Boltzmann equation in r²SCAN run on Na5UO5 (space group C2/m, no. 12) (remark: without scattering by spins) finished: lattice thermal conductivity anisotropy ratio κ_max/κ_min at 300 K (BTE, r2SCAN) = 1.51, κ_lat along the lowest-conductivity axis (T = 300 K, BTE, r²SCAN) = 4.33 W m-1 K-1, avg. lattice thermal conductivity (LTC) at 300 K with the r2SCAN meta-GGA = 5.51 W m-1 K-1
r²SCAN+D4 run on 1T-zirconium(IV) selenide (space group P-3m1, no. 164) finished: BTE-calculated LTC along the a axis at 300 K using r2SCAN = 10.74 W m-1 K-1, phonon thermal conductivity along b at 300 K from r²SCAN Boltzmann transport calculations = 10.74 W m-1 K-1, phonon thermal conductivity along the c axis at 300 K from r2SCAN Boltzmann transport calculations = 1.73 W m-1 K-1, proportion of heat-carrying phonon scattering due to four-phonon interactions in an r2SCAN BTE calculation at 300 K = 7.4 %, mean free path above which phonons carry half of the heat at 300 K (Boltzmann transport, r²SCAN) = 56.4 nm, κL (avg., isotopically pure, 300 K, r2SCAN-BTE) = 7.84 W m-1 K-1
r²SCAN+rVV10 run on Hf2GaN (space group P63/mmc, no. 194) finished: compression modulus = 176 GPa
DFT (r2SCAN) run on Hf2Ti3C4 (space group C2/m, no. 12) finished: Ep,mid/Ep,max of the three principal plasma energies = 0.91, flat-surface absorptance averaged over the solar spectrum = 52 %, daylight transmittance at a film thickness of 10 nm = 30 %, −ε1/ε2 at 633 nm = 0.00, 633 nm reflectivity = 46 %, polarised reflectance contrast ΔR at 633 nm = 3 points
HSE06+D3 run on ErAgS2 (space group I41md, no. 109) finished: volume per atom = 20.5 A^3/atom
DFT (r2SCAN) run on LiRa3Ti5Ta3O21 (space group Cmc21, no. 36), (110)-oriented surface finished: surface formation energy = 1.22 J/m2
DFT (r2SCAN) run on Sc2RuIr (space group Fm-3m, no. 225) finished: intraband plasma energy at the r2SCAN level = 6.80 eV, line resistivity at 8 nm linewidth and 300 K (square cross-section, r2SCAN) = 10.6 μΩ·cm, ρph(77 K) from Ziman's formula with r2SCAN = 0.47 μΩ·cm, τ_Drude (300 K, r2SCAN) = 29.9 fs, relative temperature coefficient of the electron-phonon resistivity, d(ln ρ)/dT, at 300 K = 0.375 % per K, r2SCAN electrical resistivity anisotropy ratio (max/min) = 1.00
DFT (r2SCAN) run on Sc2TiPt3 (space group Immm), (112) surface finished: surface formation energy = 1.56 J/m2
r²SCAN+rVV10 run on orthorhombic distrontium germanide (space group Pnma, no. 62) finished: formation enthalpy = -0.67 eV per atom
DFT (r2SCAN) run on La4Te3 (space group I-43d, no. 220) finished: density ρ = 6.95 g/cm3, signed distance to the hull of all other phases (positive above) = 45 meV/atom, cohesive energy Ec = 4.75 eV per atom, total density of states (TDOS) at EF = 0.34 per eV per atom
DFT (r2SCAN) run on Heusler Co2FeGe finished: transparency bandwidth above the lowest plasmon energy = 0.08 eV, spectral width of the hyperbolic region = 0.00 eV, C* (CIE L*C*h) = 20, L* value = 84, a* (CIE 1976 L*a*b*) = -13, yellowness (b*) = 15
DFT (r2SCAN) run on ThRhSn (space group P-62m, no. 189), wavelength: 633, thickness: 10 finished: yellowness (b*) = 0.0, C* (CIE L*C*h) = 3, flat-surface absorptance averaged over the solar spectrum = 48 %, daylight transmittance at a film thickness of 10 nm = 22 %, spectral width of the hyperbolic region = 0.00 eV, polarised reflectance contrast ΔR at 633 nm = 6 points
r²SCAN with spin-orbit coupling run on CdAlBiTe (space group R3m, no. 160) finished: E_inv (r2SCAN, negative for inverted bands) = -0.03 eV
r²SCAN+rVV10 run on GaSn2Sb (space group I-42d, no. 122) finished: mean free path above which phonons carry half of the heat at 300 K (Boltzmann transport, r²SCAN) = 263.5 nm, proportion of heat-carrying phonon scattering due to four-phonon interactions in an r2SCAN BTE calculation at 300 K = 14.7 %, increase in lattice thermal conductivity on isotopic purification at 300 K (dispersion-corrected r2SCAN) = 2.22 %
HSE06+D3 run on Zn3BeS4 (space group R3m, no. 160) finished: net magnetization = 0.00 μ_B/atom
DFT (r2SCAN) run on BaHfSi3O9 (space group P-6c2, no. 188) finished: lattice thermal conductivity along the most conductive direction at 300 K (r2SCAN) = 3.71 W m-1 K-1
G0W0 from r²SCAN (with r²SCAN's spin-orbit coupling added) run on InGeTe3 (space group P-31m) finished: theoretical lowest direct G₀W₀ quasiparticle gap including SOC = 1.13 eV, theoretical difference between the direct and fundamental band gaps (G0W0+SOC) = 0.21 eV
Boltzmann equation in r²SCAN run on palladium monoselenide (space group P42/mmc, no. 131) finished: coherence fraction κC/(κP + κC) at 300 K from r2SCAN BTE calculations = 0.55 %, average relative linewidth ⟨Γ/ω⟩ at 300 K from the r2SCAN phonon Boltzmann equation = 0.71 %
r²SCAN+U, at 300 K with vibrations run on Ca2MnTiO6 (space group P21/c) finished: atomic volume at 300 K with phonon contributions (r2SCAN+U) = 10.87 A^3/atom
DFT (r2SCAN) run on Nd6TbTe8 (space group Fm-3m, no. 225) finished: volume per atom = 33.9 A^3/atom
DFT (r2SCAN) run on AgReF6 (space group R-3, no. 148) finished: volume per atom = 15.4 A^3/atom
r²SCAN+U run on MnGeF6 (space group Fm-3m, no. 225) finished: volume per atom = 14.8 A^3/atom
DFT (r2SCAN) run on Cu2HgSiSeS3 (space group Cm) finished: density ρ = 5.51 g/cm3, signed distance to the hull of all other phases (positive above) = 30 meV/atom, cohesive energy Ec = 3.49 eV per atom
DFT (r2SCAN) run on CaSc3Ni8 (space group R3m) finished: net magnetization = 0.00 μ_B/atom